First-principles data

Compound & Space group & System & Functional & Remark & Result \\
\hline
tetragonal germanium dioxide & - & Tc$_\text{Ge}$, global-minimum configuration found for each charge state & HSE06 hybrid DFT & not checked against measurements & V$_{rel}$ (q = +1, E$_{F}$ = VBM) 4.4 Å³; V$_{rel}$ (q = +1, E$_{F}$ = CBM) 12.9 Å³ \\
cubic boron arsenide & - & C$_\text{As}$–C$_\text{As}$ pair, charge 0, Cs symmetry, local vibrational mode: the 11th highest of 12 found about its light atoms, in a phonon gap & r2SCAN meta-GGA & its lab check passed, but had no case like this; the structure may be metastable in r2SCAN; a nearby empty level may soften the modes too much; further local modes may be missing & ω$_{harm}$ 403 cm-1; harmonic wavenumber for ¹²C → ¹³C isotopic substitution at both C sites of the defect 397 cm-1 \\
bare Cu(111) surface & - & surface Cu atom (bonded to 9 Cu, and to O of the adsorbate; level with the adsorbate-free surface's top heavy atom; one of 3 alike) beside intact adsorbed OCH3, surface coverage 1.14 nm⁻² & r2SCAN ΔSCF on r2SCAN+rVV10 geometries & - & BE(Cu 2p3/2) relative to the Fermi edge with single-line experimental calibration 932.39 eV; binding energy offset of the copper 2p3/2 photoemission peak from the substrate's own peak -0.42 eV; initial-state component of the Cu 2p3/2 binding energy shift with respect to the substrate line -0.39 eV; Cu 2p3/2 final-state shift vs. the substrate line -0.03 eV \\
bilayer WSSe with the S–S interface (Se–W–S/S–W–Se) and AbA BcB stacking & - & layers pressed together at 2 GPa, registry given from bottom to top, anions as capital letters & HSE06 on r2SCAN+rVV10 geometries & not checked against measurements & VB1–VB2 splitting at K 96 meV; ⟨φ⟩_top − ⟨φ⟩_bottom (layer averages of the electrostatic potential at the atoms) -87.4 mV \\
4H-silicon carbide & P6$_{3}$mc, hexagonal & Cd$_\text{Si}$, 4H polytype, charge +1, spin 3/2, on the hexagonal site of Si, about C3v symmetry, nucleus: C with 4 Si at 1.88 to 1.89 Å, 2.88 Å from the atom with the most spin, mean of 3 alike, the lower in isotropic coupling's size of 2 such & PBEsol on HSE06 geometries & - & A$_{iso}$(¹³C) 2.43 MHz; b(¹³C) (where A∥ = a + 2b) 1.60 MHz; ∫(ρ↑ − ρ↓) dV over the atom's Voronoi cell 0.048 electrons \\
the aqueous equilibrium [Ru(C2H4NO2)(H2O)4]⁺ ⇌ [Ru(C2H4NO2)(OH)(H2O)3] + H⁺ & - & ligand, in any protonation state: glycinate & DLPNO-CCSD(T)/CBS//B3LYP-D4 plus ωB97M-V/SMD solvation with no outer waters and a literature proton hydration energy & the same calculation in ωB97M-V/SMD missed its lab check; the method's mean absolute error on like measurements is 4.4 log units & acidity constant pK_a at 25 °C 12.9 \\
the reaction SiHCl3* → SiHCl2* + Cl* on Ru/Si-terminated CsCl-type RuSi(110) precovered with 14.4 Si per nm² & - & 0.97 nm² cell & optB88-vdW//rev-vdW-DF2 & the same calculation in rev-vdW-DF2 missed its lab check on clean surfaces' barriers; the surface itself rearranges; it binds differently on the clean surface; the clean surface's value is doubtful & transition-state destabilization relative to the clean surface, both energies referenced to the gas (positive = less stable) -0.03 eV \\
β-silicon nitride & - & H$_\text{i}$–Ti$_\text{Si}$ pair, global-minimum configuration found for each charge state & DD-r2SCAN & not checked against measurements & relaxation volume in charge state 0 10.4 Å³ \\
monoclinic ZrO2 & P21/c & Mg on Zr's site next to a vacancy of O, charge +1, spin 1/2, on the O site with 3 Zr at a mean 2.09 Å, about C1 symmetry, nucleus: Zr with 7 O at 2.05 to 2.31 Å, 2.31 Å from the atom with the most spin & PBEsol on HSE06 geometries & this charge is never the stable one; the isotropic part is numerically unsure by about 3 MHz; the isotropic part lacks core polarization & isotropic hyperfine parameter a for zirconium-91 8.09 MHz \\
a-Ga-Zn-O (cation ratio Ga:Zn = 5:1) & - & O atom (bonded to 2 Ga; to 3 Ga without the defect; 1.61 Å from the defect) at interstitial H (charge +1; as a hydroxyl; nearest metals Ga at 2.3 Å, Ga at 2.4 Å, Ga at 2.5 Å, Ga at 2.6 Å and Ga at 3.4 Å) & HSE06 on r2SCAN geometries & such values missed their lab check; a learned potential made the glass; includes a lasting rearrangement of the glass & ¹⁷O C_Q -5.13 MHz \\
Cu at the coincidence interface of Ir(111) with N-terminated WC-type TaN(0001) & - & one solute atom per 1.02 nm², matched at 16:13 surface cells, rotated by 13.9°, TaN strained by 2.7% and 2.7% & RPBE & the same calculation in r2SCAN missed its lab check; an idealized interface, with no sites tried inside the TaN; the fracture surfaces are metastable & Rice-Wang ΔW$_{sep}$ per solute, solute retained on the cleaved TaN surface (< 0 embrittling) 0.86 eV \\
an O vacancy near the interface of SiO2 on the polar faces of GaN & - & 6.1 Å into the amorphous SiO2 from interface 1, the Ga face, (0001), of GaN against SiO2, total charge +1, reaction: Si-H-Si → Si-Si + H on a nearby anion & HISS & one path at one site in one model; more than one step, with one saddle converged; the products have a lower arrangement; not checked against measurements & energy of the transition state relative to the final state 0.79 eV \\
shorted metal-ferroelectric-metal structure of Pca2_1 HfO$_{2}$(001) with Ti-terminated TiN(111) as top and bottom electrodes & - & 8 cation planes thick, rock-salt TiN strained to fit the film, abrupt single-domain model, polarization counted from cubic fluorite, with 1/2 O removed and 1/2 N added for each outermost cation at its top interface, polarized away from the top interface & r2SCAN+rVV10 & not checked against measurements & ratio of the out-of-plane polarization in the middle of the film to that of the bulk 95 % \\
H-terminated Si(100)-(2×1) (one H per dimer atom) & - & band of the rock of CH3 bonded to C (the lower in wavenumber of 2 such; 2 modes per cell) at the reacting site after the step Si-H* + Hf(MeCp)2Me(OMe) → Si-Hf(MeCp)2(OMe)* + CH4, cell area 1.2 nm² & r2SCAN+rVV10 & the product may have lower forms & intensity-weighted average harmonic wavenumber 993 cm-1; harmonic vibrational frequency upon H-to-D isotopic substitution 779 cm-1 \\
O vacancy with 2 N in place of 2 O beside it near the interface of amorphous ZrO$_{2}$ on amorphous Al$_{2}$O$_{3}$ & - & in the amorphous Al$_{2}$O$_{3}$, 0.1 Å away from interface 1 & HSE06 hybrid DFT & one site in one model; the defect moves or rebonds away from this site; this method missed its lab check & A$_{iso}$(91Zr) of the atom with the highest spin population, q = -1 -300.0 MHz \\
Si–O bond-breaking reaction between the F⁻ ion and Si(OH)F$_{2}$-OH under aqueous conditions & - & extra explicit waters: 3, etchant: 1 M, mechanism: associative & PBE0-D3(BJ)/SMD//B3LYP-D4 & this method missed its lab check & free energy of the pre-reaction complex with respect to the isolated reactants at 25 °C -1.6 kJ/mol; ΔG of the second intermediate vs. separated reactants (adduct, 25 °C) 63.7 kJ/mol; Gibbs free energy of the product complex relative to the separated reactants at 25 °C 14.9 kJ/mol \\
a-In-Ga-O (cation ratio In:Ga = 1:2) & - & In atom (bonded to 4 O; to 5 O without the defect; 2.61 Å from the defect) at an O vacancy (charge +2; the missing O was bonded to 2 In and 1 Ga; nearest metals In at 1.6 Å, Ga at 2.6 Å, In at 2.6 Å, Ga at 3.1 Å and Ga at 3.6 Å) & r2SCAN meta-GGA & not checked against measurements; a learned potential made the glass; includes a lasting rearrangement of the glass; without the cell's charged background, about 0.2 eV higher per unit of positive charge; with the core hole its sign may differ & In 1s BE shift (initial state only) vs. mean In BE of the defect-free film 0.24 eV; ΔE$_{B}$(In 1s, initial state) with respect to the same site in the defect-free cell 0.45 eV \\
planar-constrained hexagonal h-AlN with 16.7% of the cations replaced by Zn and 16.7% by Si & - & Al$_{32}$Zn$_{8}$Si$_{8}$N$_{48}$ SQS supercell, one configuration, coherent with wurtzite (0001) at +3% biaxial strain & HSE06 on r2SCAN+rVV10 geometries & not checked against measurements & energy relative to the wz film 323.2 meV per formula unit \\
one Y atom on free-standing monolayer 1H-MoS2 with O in place of both S atoms of one column & - & - & r2SCAN+rVV10 & this method missed its lab check & most favourable site energy per Y atom relative to bulk Y 0.37 eV \\
clean GaN(10$\bar{1}$0) surface & - & Cl atom (bonded to Ga of the surface) of reacted HCl (split into Cl (on Ga) and H (on N)), surface coverage 1.01 nm⁻² & r2SCAN+rVV10 & other products may be lower & bond length between adsorbate Cl and surface Ga 2.17 Å; height above the topmost non-hydrogen atom of the adsorbate-free surface 2.2 Å \\
N_O centre near the interface of Al$_{2}$O$_{3}$-capped Al$_{0.25}$Ga$_{0.75}$N(0001) & - & 2.8 Å into the amorphous Al2O3 from interface 1, the Ga face, (0001), of Al0.25Ga0.75N against Al2O3, at a site bonded to 4 Al, Fermi level at the VBM of Al0.25Ga0.75N, against N2 molecules and O2 molecules & r2SCAN meta-GGA & one site in one model; includes a wider rearrangement of the stack; its depth differs with its charge; not checked against measurements & E^f (q = +1) 4.18 eV \\
MoSi$_{2}$ (molybdenum disilicide) & I4/mmm, tetragonal & cobalt hopping between interstitial positions & RPBE on r2SCAN geometries & not checked against measurements & barrier to migration parallel to the (001) plane 3.23 eV; E$_{m}$ (3D), upper bound 3.42 eV \\
H$_{2}$* → 2 H* on CH$_{2}$CHCH$_{2}$-precovered Ru(0001) (2.9 CH$_{2}$CHCH$_{2}$/nm²) & - & surface cell area 1.02 nm² & r2SCAN+rVV10//rev-vdW-DF2 & the same calculation in rev-vdW-DF2 missed its lab check on clean surfaces' barriers & forward barrier E$_{a}$,fwd, referenced to the adsorbed reactant 0.01 eV; reverse activation barrier from the separately adsorbed products 0.85 eV; apparent activation energy relative to the gas-phase reactant -0.59 eV; transition-state destabilization relative to the clean surface, both energies referenced to the gas (positive = less stable) 0.08 eV \\
bare CoSi2(111), ending in a Si-Co-Si trilayer & - & ordered monolayer of the thiol C10H5F17S (R-SH → RS* + ½ H2, R = 1H,1H,2H,2H-perfluorodecyl) & r2SCAN+rVV10 on rev-vdW-DF2 geometries & this kind of calculation missed its lab check & energetically most favorable coverage on a per-molecule basis (out of 2.34, 2.73 and 3.28) 2.34 molecules/nm² \\